Calculated properties

[DFT (LDA)] rhombohedral ordered In0.6Ga0.4P in R3m, (0001) biaxial strain, ε = -1.5%: mean atomic volume = 22.3 Å³/atom
[PET-MAD-S 1.6 (machine-learned potential)] WC-type TaC in P-6m2 (remark: without LO-TO splitting): maximum zone-center phonon frequency (no LO-TO splitting) = 432 cm⁻¹
[mBJ] LuLiH2F2 in R3m (remark: doubtful): average electron effective mass = 9.11 m0
[MACE-MPA-0 (machine-learned potential)] rhombohedral yttrium scandium indium nitride YSc2In2N5 in R-3m, +1% biaxial strain parallel to (11-20), zero out-of-plane strain: strain energy per atom = 2.842 meV per atom, average in-plane stress (σxx + σyy)/2 (tensile > 0) = 3.487 GPa